DFT results

We ran HSE06 hybrid DFT on Se on O's site in monoclinic HfO2 (space group P21/c) (charge +1, spin 1/2, on the O site with 3 Hf at a mean 2.08 Å, about C1 symmetry, nucleus: Se with 2 O at 2.44 to 2.55 Å and 4 Hf at 2.49 to 2.91 Å, part of the defect and with the most spin) (remark: this charge is never the stable one; the isotropic part lacks core polarization; in a test radical the isotropic part was over 25% off the all-electron value) and found that its Fermi contact hyperfine parameter a of ⁷⁷Se is 12.9 MHz and its ⁷⁷Se dipolar hyperfine constant T (A∥ = A_iso + 2T) is 324 MHz.
When F on O's site in amorphous Ga-Zn oxide (Ga:Zn = 1:1) (at an O site originally bonded to Ga at 1.84 Å, Ga at 1.89 Å, Zn at 1.91 Å, Fermi level at the conduction band minimum, against ½F2 and ½O2) is calculated with HISS (remark: a learned potential made the glass; not checked against measurements; one site in one model; includes a lasting rearrangement of the glass), the E^f (q = +1) is 0.15 eV.
When MoO2I2 adsorbed on the Mo(110) surface precovered with 14.3 × 10^14 Al atoms/cm² (1.12 nm² cell) is calculated with optB88-vdW//rev-vdW-DF2 (remark: the same calculation in rev-vdW-DF2 missed its lab check on clean surfaces; it may split as it lands), the E_ads (negative if bound) is -4.33 eV and the ΔΔE_ads vs. clean surface (positive = weaker binding) is 1.81 eV.
We ran r²SCAN+rVV10 on one H2 molecule in GeSe2 in the amorphous state (at one cell's lowest site, centred 3.4 Å from the nearest atom of the undisturbed glass, closest contact H to Se 3.24 Å, at rest) (remark: a learned potential made the glass) and found that its rigid-host harmonic ω_max of the guest is 4340 1/cm, its guest harm. vib. freq. (2nd highest, glass fixed) is 240 1/cm, its 3rd largest harmonic wavenumber of the guest species with the host immobilized is 210 1/cm, its 4th highest harmonic frequency of the guest (host atoms fixed) is 170 1/cm and its 5th highest harmonic frequency of the guest (host atoms fixed) is 120 1/cm.
We ran HISS + transition-state theory with a kT/h prefactor on a Si dangling bond (backed by three Si) near the interface of SiO2 on Si(001) (model 3) (0.8 Å into the Si from interface 2, total charge 0, reaction: Si• + NH3 → Si-NH2 + H) (remark: one path at one site in one model; the bonds that change differ from those named; the released atom ends up bonded, not free; the products have a lower arrangement; not checked against measurements) and found that its log10 of the ZPE-corrected reverse rate constant in s⁻¹ at 125 °C is 3.0 and its log10 of the ZPE-corrected reverse rate constant in s⁻¹ at 400 °C is 7.3.
We ran PBEsol on r²SCAN geometries on vacancy-mediated migration of Cr in RhAl (space group Pm-3m, no. 221) (on Al's site, paired with a vacancy of Al) (remark: not checked against measurements) and found that its solute–vacancy binding energy (positive = attractive) is -0.04 eV.
When an O atom (bonded to 2 In and 1 Zn; 3.00 Å from the defect) at an O vacancy holding one H (charge +1; as H on metal; the missing O was bonded to 1 In and 3 Zn; nearest metals In at 1.8 Å, Zn at 2.1 Å, Zn at 2.3 Å, Zn at 3.1 Å and Zn at 3.3 Å) in indium zinc oxide (amorphous, 1 In per 1 Zn) is calculated with LAK on r²SCAN geometries (remark: such values missed their lab check; a learned potential made the glass; includes a lasting rearrangement of the glass), the C_Q (e²qQ/h) of ¹⁷O is 4.83 MHz.
We ran r2SCAN meta-GGA on vacancy-mediated migration of K in RuAl (space group Pm-3m, no. 221) (on Ru's site, paired with a vacancy of Ru, rich limits set by the pure elements or spontaneous vacancies, ignoring other compounds) (remark: this method missed its lab check; may not be converged with the cell's size; an upper bound; diffusion in real samples may be far faster) and found that its Ru-rich activation energy for diffusion via equilibrium vacancies is 3.55 eV and its Al-rich activation energy for diffusion via equilibrium vacancies is 2.13 eV.
We ran r2SCAN meta-GGA on an O atom (bonded to 2 In and 1 Zn; 3.07 Å from the defect) at interstitial H (charge -1; as a hydroxyl; nearest metals Zn at 2.4 Å, Zn at 2.5 Å, In at 2.7 Å, In at 2.8 Å and In at 3.0 Å) in amorphous In-Zn oxide (In:Zn = 2:1) (remark: not checked against measurements; a learned potential made the glass; metals trap two of the electrons, and in HSE06 such forms are almost never as stable as charge +1; includes a lasting rearrangement of the glass; without the cell's charged background, about 0.2 eV higher per unit of positive charge; with the core hole its sign may differ) and found that its initial-state O 1s core-level shift (CLS) from the mean O binding energy in the defect-free film is -0.73 eV and its initial-state contribution to the O 1s binding energy shift, referenced to the same atom with no defect present is -0.03 eV.
We ran r²SCAN-D4/SMD//B3LYP-D4 on Si–O bond cleavage in Si(OSiH3)2(OH)-OH (a cluster model of SiO2) by aqueous F⁻ in the presence of NH4⁺ (3 further explicit waters, etchant at 1 mol/L, its parts already together, associative path) (remark: this method missed its lab check) and found that its Gibbs free energy change from the isolated reactants to the third transition state (coupled Si-O cleavage and H transfer) at 25 °C is 54.8 kJ mol⁻¹ and its relative Gibbs energy of the post-reaction complex (25 °C, separated reactants as zero) is 16.5 kJ mol⁻¹.
We ran ωB97M-V//ωB97X-D3(BJ) on the gas-phase oxidative addition CoCp(CO) + GeH4 → CoH(GeH3)Cp(CO) (remark: this method missed its lab check on transition metals' reaction enthalpies) and found that its ΔH of reaction at 298 K is -62.6 kJ mol⁻¹, its Gibbs free energy change for the reaction at 100 °C and 1 bar is -2.1 kJ mol⁻¹, its Gibbs free energy change for the reaction at 200 °C and 1 bar is 14.1 kJ mol⁻¹, its Gibbs free energy change for the reaction at 300 °C and 1 bar is 30.3 kJ mol⁻¹ and its Gibbs free energy change for the reaction at 400 °C and 1 bar is 46.2 kJ mol⁻¹.
We ran LAK on r²SCAN geometries on an O atom (bonded to 1 In and 2 Zn; 3.39 Å from the defect) at an O vacancy (charge 0; the missing O was bonded to 1 In and 2 Zn; nearest metals Zn at 1.6 Å, Zn at 1.6 Å, In at 2.1 Å, Zn at 2.8 Å and In at 3.0 Å) in amorphous 1:1:2 indium-gallium-zinc oxide (remark: such values missed their lab check; a learned potential made the glass) and found that its C_Q (e²qQ/h) of ¹⁷O is 4.54 MHz.
When Si replacing Ga adjacent to a Ga monovacancy (Si_Ga–V_Ga) in GaP (charge -1, spin 1/2, about C1 symmetry, nucleus: P with 4 Ga at 2.36 to 2.38 Å, 3.84 Å from the atom with the most spin, the lower in isotropic coupling's size of 2 such) is calculated with DD-PBE0 on HSE06 geometries (remark: the isotropic part lacks core polarization), the A_iso(³¹P) is 33.3 MHz and the ³¹P anisotropic hyperfine coupling constant b (A∥ = a + 2b) is 17.0 MHz.
We ran RPBE ΔSCF on r²SCAN+rVV10 geometries on a surface Ta atom (bonded to 10 Ta, and to O of the adsorbate; 0.1 Å above the adsorbate-free surface's top heavy atom; Ta-Ta 2.85 to 3.39 Å, Ta-adsorbate O 2.09 Å) beside intact adsorbed hexafluoroacetylacetone (enol) on Ta(110) (clean surface) (coverage 0.81 per nm²) (remark: its lab check passed, but had no case like this) and found that its Ta 4f7/2 BE (vs. EF, one-point calibration to experiment) is 22.45 eV and its binding energy offset of the tantalum 4f7/2 photoemission peak from the substrate's own peak is 0.89 eV.
When the transition state of the gas-phase ligand exchange Cu(dmap)2 + Al(CH3)3 → Cu(dmap)(CH3) + Al(dmap)(CH3)2 (doublet path; dmap: 1-dimethylamino-2-propoxide) is calculated with ωB97X-D3(BJ), the interatomic distance R(Al-O) of the incipient bond is 1.80 Å and the Mayer bond order (MBO) of the Al–O bond being formed is 0.87.
We ran harmonic transition-state theory on rev-vdW-DF2 on the reaction CH2CCH(CH2)O* → CH2CH(O)CCH* + H* on Ir(100) (remark: this method missed its lab check on barriers) and found that its log10 of the forward rate constant in s⁻¹ at 200 °C is 10.8, its log10 of the forward rate constant in s⁻¹ at 300 °C is 11.2, its log10 of the forward rate constant in s⁻¹ at 400 °C is 11.5 and its log10 of the backward rate constant in site⁻¹ s⁻¹ at 300 °C and unit coverages is 7.3.
When the band of the antisymmetric Hf-Cl stretch of Cl bonded to Hf (mixed with the torsion of OH bonded to Si; one mode per cell) at the reacting site before the step O-HfCl3* + H2 → O-HfHCl2* + HCl (earlier: HfCl4 binds at O-H and loses Cl as HCl) on Q³ α-cristobalite SiO2(101) surface (4.9 SiOH nm⁻²) (1.6 nm² cell) is calculated with HSE06-D3(BJ) (remark: not checked against measurements; less sure, as it couples to atoms that were held), the IR intensity per cell with the field normal to the surface is 4.2 km/mol.
When an O atom (neighbours Zn at 2.08 Å (which has 4 O), In at 2.17 Å (6 O), In at 2.18 Å (6 O), In at 2.29 Å (5 O)) in amorphous 5:1:3 indium-gallium-zinc oxide (defect-free, quenched sample 5, 1 eV broadening, energy scale calibrated to ZnO's measured peak) is calculated with LAK with a full core hole on r²SCAN geometries (remark: not checked against measurements; a learned potential made the glass), the σ_peak (O K-edge absorption, 1st of 4 peaks) is 1.05 Mb, the cross section at the 2nd of 4 maxima in the O K-edge NEXAFS is 0.76 Mb, the O K-edge XANES peak cross-section (peak 3 of 4) is 0.52 Mb and the peak absorption cross section σ_peak at the oxygen K edge (4th peak out of 4) is 0.43 Mb.
When the reaction H(surface) + 1/2 F2(g) → F(surface) + 1/2 H2(g) on diamond(100)-(2×1), with one H on each dimer atom, after replacing 15.8 H per nm² by F (1.01 nm² cell) is calculated with HSE06//r²SCAN+rVV10 (remark: r2SCAN+rVV10 missed its lab check on metals), the average ΔE of reaction over the coverage range from zero to the present coverage is -1.68 eV.
We ran DD-PBE0 on HSE06 geometries on W replacing Ga (W_Ga) in GaN (charge +2, spin 1/2, about Cs symmetry, nucleus: Ga with 4 N at 1.92 to 2.01 Å, 3.23 Å from the atom with the most spin) (remark: the isotropic part lacks core polarization) and found that its A_iso(⁶⁹Ga) is 139 MHz and its dipolar hyperfine coupling T(⁶⁹Ga) (A∥ = A_iso + 2T) is 7.05 MHz.
We ran rev-vdW-DF2 on an ordered monolayer of the carboxylic acid C12H25NO2 (R-COOH → RCOO* + H*, R = 11-aminoundecyl, H* on a surface anion) on rutile SnO2, clean (110) surface (3.11 molecules per nm², 2 per cell) (remark: not checked against measurements; sensitive to the slab's thickness) and found that its reaction energy per molecule relative to the uncoated surface and gas-phase molecules (negative = favorable) is -3.22 eV and its reaction energy per unit area relative to the uncoated surface and gas-phase molecules (negative = favorable) is -10.0 eV/nm².
We ran HSE06 on r²SCAN geometries on an O atom (bonded to 1 In and 2 Ga at 1.89 to 2.20 Å) in indium gallium oxide (amorphous, 1 In per 2 Ga) (defect-free, quenched sample 3) (remark: such values missed their lab check; a learned potential made the glass) and found that its C_Q (e²qQ/h) of ¹⁷O is 4.83 MHz.
We ran ωB97M-V//ωB97X-D3(BJ) on gaseous CoH(cod)⁺ (doublet, rearranged, cation of: (1,5-cyclooctadiene)hydridocobalt) (remark: a ground state's spin is unsure; spin-contaminated) and found that its electronic energy difference E(quartet) − E(doublet) is 0.01 eV.
When W replacing Al (W_Al) in ordered AlSb0.125As0.875 (space group F-43m, no. 216) (an ordered alloy, on the 16e site with 3 As + 1 Sb neighbours at a mean 2.49 Å) is calculated with r²SCAN with HSE06 band edges (remark: spin-orbit coupling matters here, and is left out; less sure for a partly filled d or f shell), the transition level ε(+/0) measured from the VBM is 1.30 eV and the transition level ε(+/0) measured down from the CBM is 0.35 eV.
We ran transition-state theory on PBEsol with r²SCAN+rVV10's prefactor on an In adatom on Al(110) (remark: the same calculation in r2SCAN+rVV10 missed its lab check on barriers) and found that its Γ_hop per path in the easiest direction at 25 °C is 250000 s⁻¹, its Γ_hop per path in the easiest direction at 100 °C is 6e+06 s⁻¹, its Γ_hop per path in the easiest direction at 250 °C is 2.2e+08 s⁻¹ and its Γ_hop per path in the easiest direction at 400 °C is 1.7e+09 s⁻¹.
We ran GGA-PBEsol on an uncharged 180° domain wall in a CuInP2S6-type monolayer of CuAlP2Se6 (started between two rows of mobile ions, two walls per 2 cells) (remark: not checked against measurements; the wall may be at a saddle, and functionals differ widely) and found that its domain-wall energy per unit length (negative when stripes are favoured) is -12.55 meV/Å and its maximum polar displacement within a domain as a fraction of the single-domain value is 1.16.
We ran LAK on r²SCAN geometries on an O atom (bonded to 2 Ga and 1 Zn; to 2 Ga and 2 Zn without the defect; 2.45 Å from the defect) at an O vacancy holding two H (charge +2; as one H on metal and a hydroxyl; the missing O was bonded to 2 Ga and 2 Zn; nearest metals Ga at 1.7 Å, Ga at 2.3 Å, Zn at 2.4 Å, Zn at 2.5 Å and Ga at 3.5 Å) in gallium zinc oxide (amorphous, 2 Ga per 1 Zn) (remark: such values missed their lab check; a learned potential made the glass) and found that its C_Q (e²qQ/h) of ¹⁷O is 4.99 MHz.
We ran transition-state theory on PBEsol with r²SCAN+rVV10's prefactor on a H adatom on Ag(100) (remark: the same calculation in r2SCAN+rVV10 missed its lab check on barriers) and found that its Γ_hop per path in the easiest direction at 25 °C is 4.9e+09 s⁻¹ and its Γ_hop per path in the easiest direction at 100 °C is 1.8e+10 s⁻¹.
When interstitially incorporated W in amorphous LaAlO3 (charge +6, mean over cells' lowest sites) is calculated with r2SCAN meta-GGA (remark: a learned potential made the glass), the net Bader charge of W is 3.09 e and the total magnetic moment is 0.0 μ_B.
We ran ωB97M-V/SMD//B3LYP-D4 on the aqueous cleavage of the W-O bond of WO2(OH)-OWO2OH (a cluster model of WO3) by F⁻ (1 further explicit water, etchant at 1 mol/L, a path on which the metal first binds the new group) (remark: this method missed its lab check; rough, as its top isn't a saddle; the metal has fewer neighbors than in many solids, so may react far more easily than its film; the metal may hold too few waters; with so few waters the barrier may be far off; ωB97M-V's barriers on metals are below measured ones; forms with a further bridge, which can be much lower, were left out) and found that its in vacuo electronic energy contribution to the free energy of activation at 25 °C is -7.6 kJ mol⁻¹, its solvation part of ΔG_act (continuum model, T = 25 °C) is 52.3 kJ mol⁻¹, its ΔZPE‡ at 25 °C is -7.3 kJ mol⁻¹, its thermal enthalpy term in the activation free energy at 25 °C is -1.1 kJ mol⁻¹ and its activation entropy term −TΔS‡ at 25 °C is 3.4 kJ mol⁻¹.
We ran rev-vdW-DF2 on MoOCl4 adsorbed on Si-terminated tetragonal MoSi2(112) precovered with 5.6 I per nm² (1.24 nm² cell) (remark: this method missed its lab check on clean surfaces; the surface itself rearranges; the layer rearranges into a higher form than its reference, and a lower one may exist; it may split as it lands; the search may have missed a lower arrangement of the layer; it binds differently on the clean surface) and found that its ΔΔE_ads vs. clean surface (positive = weaker binding) is 1.55 eV.
When a Zn atom (bonded to 4 O and 1 H; to 4 O without the defect; 2.16 Å from the defect) at interstitial H (charge -1; as H on metal; nearest metals In at 1.8 Å, Zn at 2.2 Å, In at 2.8 Å, In at 3.2 Å and In at 3.2 Å) in amorphous 10:1:1 indium-gallium-zinc oxide is calculated with r2SCAN meta-GGA (remark: not checked against measurements; a learned potential made the glass; usually not the lowest form at this charge; includes a lasting rearrangement of the glass; without the cell's charged background, about 0.2 eV higher per unit of positive charge; with the core hole its sign may differ), the initial-state Zn 1s core-level shift (CLS) from the mean Zn binding energy in the defect-free film is -0.24 eV and the initial-state contribution to the Zn 1s binding energy shift, referenced to the same atom with no defect present is 0.20 eV.